Compound	System	Functional	E_vac − E_CBM [eV]
Sr2NF (strontium nitride fluoride)	(001)-oriented slab, about 13 Å thick, with Cl for the outermost F	SG4	1.7